Simulation summary

formula; symmetry; theory; result
NaTl₃U₂Te₆; C2/m, no. 12; r2SCAN+rVV10; "average net Bader charge per Na atom 0.85 e; average net Bader charge per Tl atom 0.48 e; average net Bader charge per U atom 1.73 e; average net Bader charge per Te atom -0.96 e"
C₈H₁₀N₁₆O₅; C2/c, no. 15; r2SCAN+rVV10; calculated band gap 2.30 eV